Calculated properties

Hg2SiSeS3 in P1, triclinic
functional: r2SCANh
calculated VBM–CBM gap: 2.0 eV

AgMgAsS4 in I-4
functional: GGA-PBEsol
hole effective mass (harmonic mean over directions): 1.454 m_0
GH: 17.74 GPa
VRH Young's modulus: 45.56 GPa
C11: 57.17 GPa
C12: 35.35 GPa

Pd3Co2CuIn6 in R-3
functional: HSE
mean density of states in a window of roughly ±0.4 eV centred on EF: 0.374 states/eV per atom

tantalum niobium cobalt silicide (TaNb3Co4Si4) in P-43m, cubic
functional: r²SCAN
static relative permittivity: 31

CuGePS in R3m
functional: PET-OMAD-S (machine-learned potential)
wavenumber of the lowest-lying optical phonon at the Brillouin zone centre (negative if imaginary): 66.21 cm⁻¹
Tr(κL)/3 at 300 K: 17.78 W/m·K
κL (⊥ c, 300 K): 18.15 W/m·K
lattice thermal conductivity κL along c at 300 K: 17.03 W/m·K
direction-averaged lattice contribution to the thermal conductivity at 300 K with every element isotopically pure: 18.46 W/m·K

Lu2ZrN2 in R-3m
functional: optB88-vdW
mean density of states in a window of roughly ±0.2 eV centred on EF: 0.473 states/eV per atom

bismuth gallium selenide (Bi3GaSe6) in R3m, rhombohedral
functional: PET-OMAD-S+D3(BJ) (machine-learned potential)
C11: 59.36 GPa
C12: 61.03 GPa
C13: 36.15 GPa
C33: 67.15 GPa
C44: 13.55 GPa

francium bismuth fluoride (FrBiF6) in R-3, rhombohedral
functional: GGA-PBEsol
wavenumber of the lowest-lying optical phonon at the Brillouin zone centre (negative if imaginary): 45.72 cm⁻¹
ε∞ (isotropic average): 2.335
direction-averaged n(0): 1.528
double refraction (ne − no): 0.007

BaAuIn3 intermetallic in I4mm, tetragonal, (110) biaxial strain, ε = -2%
functional: PET-MAD-S 1.6 (machine-learned potential)
remark: without LO-TO splitting
highest optical phonon frequency at Γ: 161 cm⁻¹

BaZnGa3 intermetallic in I-4m2, tetragonal
functional: PET-MAD-S 1.6 (machine-learned potential)
remark: without LO-TO splitting
highest optical phonon frequency at Γ: 179 cm⁻¹

Ru2Cu2Co intermetallic in Immm, orthorhombic
functional: r²SCAN
remark: without LO-TO splitting
highest optical phonon frequency at Γ: 235 cm⁻¹

scandium cobalt iridium boride (ScCoIr2B2) in Cccm, orthorhombic, (010) in-plane biaxial strain of +2%, no out-of-plane cell relaxation
functional: GAM
mean density of states in a window of roughly ±0.4 eV centred on EF: 0.518 states/eV per atom
energy relative to the unstrained structure: 15.54 meV per atom
direction-averaged in-plane stress σip (positive for tension): 10.28 GPa

yttrium silver aluminum silicide (Y3AgAl3Si2) in P-62m, hexagonal
functional: MS-PBEl
ΔEf: -0.6 eV/atom

Li2InAlSe2S2 in C2, monoclinic
functional: PBEsol+D3
calculated VBM–CBM gap: 1.8 eV

SrLa2S2F4 in I4/mmm, +1% biaxial strain in the (001) plane
functional: HSE
calculated min. direct gap: 2.784 eV
energy relative to the unstrained structure: 1.691 meV per atom
direction-averaged in-plane stress σip (positive for tension): 1.481 GPa

NiAuIn intermetallic in F-43m, cubic
functional: HSE
C44: 12.69 GPa
Voigt-Reuss-Hill Poisson ratio ν_VRH: 0.431
longitudinal sound speed in the polycrystalline material: 3.363 km/s
polycrystalline shear wave velocity: 1.170 km/s
elastic Debye temperature θD: 150.5 K

barium strontium hafnium selenide (Ba3SrHf2Se8) in C2, monoclinic
functional: MACE-MPA-0 (machine-learned potential)
elastic Debye temperature θD: 145.8 K

CdHgZn2S4 in Cm, at 2 GPa
functional: GGA-PBEsol
wavenumber of the lowest-lying optical phonon at the Brillouin zone centre (negative if imaginary): 25.16 cm⁻¹

SrAg2Zn intermetallic in R3m, rhombohedral
functional: r²SCAN
atomic volume: 24 Å³/atom

V3Cu5 in Amm2
functional: r²SCAN
remark: doubtful
density: 7.793 g/cc
nearest-neighbor distance averaged over all atoms: 2.533 Å
unit-cell edge length a: 4.261 Å
b-axis length: 5.075 Å
lattice constant c: 9.274 Å
average distance from the Cu site to its 12 nearest neighbors: 2.606 Å

rubidium cadmium phosphide (Rb4CdP2) in R-3m, rhombohedral
functional: HSEsol
calculated VBM–CBM gap: 1.3 eV

InGa3P2Sb2 in R3m, rhombohedral, shear strain of +1.5% between the [11-20] and [1-100] directions
functional: HSE
calculated VBM–CBM gap: 0.0 eV

CuAlSiSe4 in I-4
functional: GGA-PBEsol
atomic volume: 22 Å³/atom

BaSrZn4O6 in C2/m
functional: MACE-MPA-0+D3(BJ) (machine-learned potential)
bulk modulus K: 122 GPa

cadmium manganese sulfide (Cd2MnS3) in P6_3mc, hexagonal, lattice fixed to that of Cd2ZnS3
functional: HSE
calculated VBM–CBM gap: 2.0 eV

Ta2Mo2CN3 in Pmm2, orthorhombic
functional: MACE-MPA-0 (machine-learned potential)
atomic volume: 11 Å³/atom

WFeIrRh intermetallic in I-4m2, tetragonal
functional: HSE
ΔEf: -0.3 eV/atom

PbZn3TeSe2S in Pm, monoclinic
functional: MACE-MPA-0 (machine-learned potential)
atomic volume: 27 Å³/atom

barium strontium platinum oxide (BaSrPtO3) in C2/m, monoclinic
functional: r²SCAN
hole effective mass (harmonic mean over directions): 1.674 m_0

YPd2Al3 intermetallic in P6/mmm, hexagonal, lattice fixed to that of YCu2Al3
functional: GGA-PBEsol
phonon-induced electrical resistivity parallel to the basal plane at 300 K: 18.31 μΩ·cm
ρph(300 K) along c: 11.00 μΩ·cm
λ: 0.429
electron mean free path (EMFP) at 300 K: 9.218 nm

In2Si2S3O3 in P1, triclinic, +2% [001] uniaxial strain, lateral dimensions fixed
functional: TPSS
calculated VBM–CBM gap: 1.9 eV

Fe3CoS4 in I-42m
functional: r2SCAN+D3(BJ)
density: 4.712 g/cc
nearest-neighbor distance averaged over all atoms: 2.135 Å
unit-cell edge length a: 5.015 Å
lattice constant c: 9.939 Å
average distance between Fe and its 4 nearest neighbours: 2.138 Å
average distance between Co and its 4 nearest neighbours: 2.162 Å